Simulation summary

DD-PBE0 + transition-state theory with r2SCAN prefactors predicts that H_i in a-Ga-Zn-O (Ga:Zn = 5:1) (mean over samples) (remark: a learned potential made the glass; the activation energy is too high, to judge by measurements) has a base-10 logarithm of the defect diffusivity in cm²/s at 100 °C, Fermi energy at the conduction band edge, with trapping at charge -1 of -28.8.

DLPNO-CCSD(T)/CBS//B3LYP-D4 plus ωB97M-V/SMD solvation gives the aqueous oxidation of the Si-P bond of SiH2(OH)-PH2 (a cluster model of phosphorus-doped silicon) by H2O2 with HF (3 further explicit waters, etchant at 1 mol/L, its parts already together, a second alternative to the lowest path found, multistep oxidation) (remark: this method missed its lab check) a Gibbs free energy barrier at 25 °C (largest rise from the reactants or any preceding minimum) of 97.7 kJ mol⁻¹.

LC-ωPBE-D3(BJ)/SMD//B3LYP-D4 predicts that the reaction of H3PO4 with Ge(OH)3–OSiH3 (model compound for oxidized SiGe) that cleaves the Ge–O linkage in aqueous solution (4 further explicit waters, etchant at 1 mol/L, associative path) (remark: this method missed its lab check) has a Gibbs free energy of the reactant complex relative to the separated reactants at 25 °C of 25.4 kJ mol⁻¹, a Gibbs free energy of the first transition state (Ge-O bond formation) relative to the separated reactants at 25 °C of 42.5 kJ mol⁻¹, a Gibbs free energy at 25 °C of adduct intermediate Int1 referenced to the infinitely separated reactants of 25.6 kJ mol⁻¹, a Gibbs free energy of the second transition state (H transfer) relative to the separated reactants at 25 °C of 40.1 kJ mol⁻¹, a relative Gibbs energy of the adduct INT2 (25 °C, separated reactants as zero) of 46.3 kJ mol⁻¹ and a G(TS3, Ge-O breaking) − ΣG(isolated reactants) at 25 °C of 49.2 kJ mol⁻¹.

RPBE ΔSCF on r2SCAN+rVV10 geometries gives a Si atom (bonded to 3 O and C) of intact adsorbed (3-aminopropyl)triethoxysilane on clean (110) surface of molybdenum (coverage 0.65 per nm²) (remark: not checked against measurements) a core-level Si 2p3/2 binding-energy shift (relative to Si bonded to 3 O and C in gaseous APTES, after adding the adsorbate-free surface's work function) of 0.28 eV.

ωB97X-D3(BJ) predicts that the gas-phase abstraction Ir(cod)Cp + CH3 → Ir(cyclo[CH2CH2CHCHCH2CHCHCH])Cp + CH4 (cod: 1,5-cyclooctadiene) has a ΔS of reaction at 1 bar and 298 K of 3.0 J/(mol K) and a ΣZPE(products) − ΣZPE(reactants) of 1.6 kJ mol⁻¹.

PBEsol predicts that a single Co adatom on Rh(110) has a d_min(adatom–Rh) at the saddle point of the lowest-energy hopping path of 2.29 Å, a height above the topmost atom of the clean surface at the saddle point of the lowest-barrier hop of 1.03 Å, a Bader charge at the saddle point of the lowest-barrier hop of 0.29 e and an adatom spin moment magnitude (Hirshfeld) at the lowest-barrier hopping saddle point of 2.09 Bohr magnetons.

r2SCAN ΔSCF on r2SCAN+rVV10 geometries gives a surface Ta atom (bonded to 10 Ta, and to 2 Cl of the adsorbate; 0.1 Å above the adsorbate-free surface's top heavy atom) beside reacted Si2Cl6 (split into ClSi (on Ta), 5 × Cl (on Ta) and Si (on Ta)) on clean (110) surface of tantalum (coverage 0.81 per nm²) (remark: its lab check passed, but had no case like this; other products may be lower) a Ta 4f7/2 core-level binding energy relative to EF (calibrated against one experimental peak) of 22.20 eV, a XPS chemical shift of Ta 4f7/2 from the substrate component of 0.64 eV, a Ta 4f7/2 CLS in the initial-state approximation, relative to the substrate peak of 0.72 eV and a final-state contribution to the Ta 4f7/2 core-level shift relative to the substrate peak of -0.08 eV.

HSE06 gives the N-N pair (NO–NO) in rutile GeO2 (charge 0, spin 1, about C2h symmetry, nucleus: Ge with 5 O at 1.88 to 1.89 Å and 1 N at 1.94 Å, 1.94 Å from the atom with the most spin, mean of 2 alike) (remark: the isotropic part lacks core polarization) a ⁷³Ge A-tensor principal component with the smallest absolute value of 7.22 MHz, a ⁷³Ge A-tensor principal component (second largest in magnitude) of 7.32 MHz and a principal ⁷³Ge HFCC of greatest magnitude of 7.94 MHz.

BEEF-vdW on rev-vdW-DF2 geometries predicts that an ordered monolayer of the phosphonic acid C11H26NO3P (R-PO(OH)2 → RPO3H* + ½ H2, R = 11-aminoundecyl) on (110) face of bare tungsten (remark: not checked against measurements; a small difference, which magnifies errors) has a ΔE_rxn per additional molecule for a coverage change from 3.54 to 4.04 nm⁻² (exothermic if negative) of -3.2 eV and a ΔE_rxn per additional molecule for a coverage change from 4.04 to 4.72 nm⁻² (exothermic if negative) of -3.8 eV.

ωB97X-D3(BJ) predicts that the reactant complex (RC) of the silylation CuI(g) + SiH2Cl2(g) → Cu(SiHCl2)(g) + HI(g) (singlet) has a r(H–I) for the bond made in the reaction of 4.14 Å and a H-I MBO (bond formed on reaction) of 0.00.

r2SCAN molecular dynamics gives the recoil ejection of GeH2SiF3 from the surface of Si0.5Ge0.5(100)(2×1) with one H at each end of every dimer, after taking up 4.9 × 10¹⁴ HF/cm² (kick along the outward normal to the group GeH2SiF3 as a whole, which has 1 Ge-Si bond to the surface and whose Ge lies 1.66 Å below the highest atom, 1.22 nm² cell at 0 K, one trajectory after a recoil of 4.507 eV) (remark: may be off, as the trajectory didn't conserve energy well) an outward normal displacement Δz of GeH2SiF3 at 625.3 fs of 3.5 Å, an outward normal displacement Δz of GeH2SiF3 at 712.3 fs of 4.01 Å and an outward normal displacement Δz of GeH2SiF3 at 790.3 fs of 4.5 Å.

r²SCAN gives SiO2 (No. 92) (α-cristobalite structure, in shear on (011) along [100], other stresses relaxed) (remark: this method missed its lab check; in r2SCAN an instability sets in before the peak) an ideal shear strength τ_max (first peak of true stress vs. strain) of 18.0 GPa and an ideal-strength-to-shear-modulus ratio of 0.507.

LAK ΔSCF on r2SCAN geometries predicts that a Zn atom (with a share of the trapped electrons; neighbours O at 1.87, 2.00 and 2.49 Å; nearest metal Zn at 2.48 Å; 1.58 Å from the defect) at an O vacancy with one H 3.8 Å away (charge -1; as H on metal; the missing O was bonded to 1 In, 1 Ga and 2 Zn; the metals nearest to the vacant site are Zn at 1.6 Å, In at 1.6 Å, Zn at 2.1 Å, Zn at 2.4 Å and Ga at 2.9 Å) in non-crystalline In–Ga–Zn oxide with [In]:[Ga]:[Zn] = 1:1:4 (remark: not checked against measurements; a learned potential made the glass; it may ionize in a larger cell; metals trap two of the electrons, and in HSE06 such forms are almost never as stable as charge +1; without the cell's charged background, about 0.2 eV higher per unit of positive charge) has a Zn 2p core-level binding energy shift relative to the Zn average in the defect-free film of 0.01 eV.

DD-RSH-CAM predicts that interstitial B in AlSb (F-43m) has a minimum B–Al interatomic distance in charge state -2 of 2.09 Å.

r²SCAN gives the O-P pair (OS–PS) in 2H-MoS2 (No. 194) (2H polytype, at the measured lattice, charge -1, C3v symmetry, local vibrational mode: the highest of 3) a vibrational frequency in the harmonic approximation of 556 1/cm and a harmonic frequency ω with the defect oxygen atom labeled as ¹⁸O instead of ¹⁶O of 530 1/cm.

r²SCAN gives a Ga atom (neighbours O at 1.83, 1.86, 1.86 and 1.89 Å; nearest metal Ga at 3.16 Å; 3.61 Å from the defect) at interstitial H (charge +1; as a hydroxyl; nearest metals Ga at 2.5 Å, In at 2.7 Å, In at 2.7 Å, Ga at 2.8 Å and In at 3.1 Å) in amorphous In-Ga-O with In:Ga = 1:1 (remark: not checked against measurements; a learned potential made the glass; without the cell's charged background, about 0.2 eV higher per unit of positive charge; with the core hole its sign may differ) an initial-state contribution to the Ga 1s binding energy shift from the average over Ga atoms in the defect-free film of 0.18 eV and a Ga 1s BE shift (initial state only, same atom, defective minus pristine) of 0.14 eV.

HSE06 ΔSCF on r2SCAN+rVV10 geometries gives an N atom (bonded to 2 C and Hf; one of 2 alike) of intact adsorbed Hf(NMe2)4 on pristine monoclinic HfO2(001) (coverage 0.95 per nm²) (remark: its lab check passed, but had no case like this; the surface is metastable, as it has a lower form; partly dissociated, with a bond stretched by over 18%; includes a rearrangement of the slab) a N 1s core ionization energy (relative to the vacuum level of the surface with no adsorbate, calibrated using one experimental peak) of 402.74 eV.

HSE06 predicts that an O vacancy in the interfacial region between Al2O3 and the Ga-terminated GaAs(001) substrate (5.9 Å into the amorphous Al2O3 from interface 2, the lower cation-terminated (001) face of GaAs against Al2O3, at a site bonded to 3 Al) (remark: one site in one model; one charge is only metastable; the glass itself may hold the carrier; includes a wider rearrangement of the stack; a lower structure may be missing; this method missed its lab check) has an ε(+2/0) − E_VBM, GaAs of 1.58 eV, a trap depth below the GaAs conduction band edge, +2/0 transition of -0.33 eV, a trap energy ET − EV for the +2/0 transition, with respect to the a-Al2O3 valence band of 4.31 eV and an E_CBM(a-Al2O3) − ε(+2/0) of 1.13 eV.

DD-PBE0 on HSE06 geometries gives Pt on Si's site next to Se on Si's site in diamond cubic Si (Fd-3m) (charge +1, spin 1/2, about C1 symmetry, nucleus: Si with 4 Si at 2.35 to 2.36 Å, 5.93 Å from the atom with the most spin) (remark: sensitive to the k-mesh) a Voronoi spin population of the atom of 0.035 electrons.

PBEsol predicts that CaO:Sr (rock salt, 8 Sr_Ca in 16 f.u.) (one quasi-random cell, stress-free, space group P1) (remark: not checked against measurements) has a lowest non-acoustic phonon frequency at the gamma point (32-atom cell, LO-TO splitting omitted) of 114 1/cm and an ω_max(Γ) (optical modes, 32-atom cell, no LO-TO splitting) of 466 1/cm.

PBEsol on HSE06 geometries predicts that the N-Y pair (NO–YZr) in monoclinic ZrO2 (No. 14) (charge +1, spin 1/2, on the O site with 3 Zr at a mean 2.09 Å, about C1 symmetry, nucleus: Y with 6 O at 2.17 to 2.32 Å and 1 N at 3.02 Å, part of the defect, 3.02 Å from the atom with the most spin) has a Voronoi spin population of the atom of 0.000 electrons.

r²SCAN predicts that Ta diffusing by the vacancy mechanism in AlOs (No. 221) (starting from Ta on Os's site and a vacancy of Os, whose lowest pair has Ta moved to Al's site) (remark: not checked against measurements; the host rearranges differently round the pair and the lone vacancy) has a solute–vacancy binding energy (positive = attractive) of 1.04 eV.

HSE06 on r2SCAN geometries predicts that a Ga atom (bonded to 4 O; 3.99 Å from the defect) at interstitial H (charge +1; as a hydroxyl; nearest metals Ga at 2.3 Å, Ga at 2.6 Å, Ga at 2.7 Å, Ga at 2.7 Å and Ga at 2.9 Å) in Ga2O3 in the amorphous state (remark: such values missed their lab check; a learned potential made the glass) has a ⁷¹Ga quadrupolar coupling constant C_Q of 7.7 MHz.

PBEsol with a finer k-mesh on r2SCAN+rVV10 geometries predicts that a short-circuited metal-ferroelectric-metal stack of orthorhombic Pca2_1 HfO2(001) with NiO2-terminated LaNiO3(001) on both sides (8 cation planes thick, cubic perovskite LaNiO3 strained to fit the film, abrupt single-domain model, polarization counted from cubic fluorite) (remark: the same calculation in r2SCAN+rVV10 missed its lab check; the electrode is strained by up to 6.6%; an electrode reconstructed; sensitive to spin; a band edge is near the Fermi level in r2SCAN+rVV10, so carriers may spill into the film; includes any change in the interface's bonding) has a ΔφBn on switching P from pointing toward the electrode to pointing away from it of -0.02 eV.